| Compound | Space group | System | Method | Result |
|---|---|---|---|---|
| YNiGa3(101) | Pnma, No. 62 | slab: large | r2SCAN meta-GGA | r²SCAN adsorption energy of O -2.13 eV |
| ThMo2Si2C | P4/mmm | (001) surface | r2SCAN meta-GGA | r²SCAN adsorption energy of O -2.30 eV; r²SCAN adsorption energy of N -1.80 eV; E_ads(N) − E_ads(O) (r2SCAN) 0.494 eV |
| Zr3PbC(100) | Pm-3m, No. 221 | slab: large | r2SCAN meta-GGA | r²SCAN adsorption energy of O -3.701 eV |
| Fe3Co7(010) | C2/m, No. 12 | - | r2SCAN meta-GGA | r²SCAN adsorption energy of O -0.81 eV; r²SCAN adsorption energy of N -0.57 eV; E_ads(N) − E_ads(O) (r2SCAN) 0.231 eV |
| YZr4N5(001) | I4/m, No. 87 | - | r2SCAN meta-GGA | r²SCAN adsorption energy of O -1.386 eV |
| hexagonal tantalum diboride(10-11) | - | - | r2SCAN meta-GGA | r²SCAN adsorption energy of O -1.495 eV |
| CaPtAl6 | P4/mmm, No. 123 | - | r2SCAN meta-GGA | r²SCAN adsorption energy of O -2.188 eV |
| Pd5Se4(110) | I4/m, No. 87 | slab: large | r2SCAN meta-GGA | r²SCAN adsorption energy of O 1.97 eV; E_ads of OH (r2SCAN) 1.20 eV; r2SCAN adsorption energy of O relative to that of OH 0.77 eV |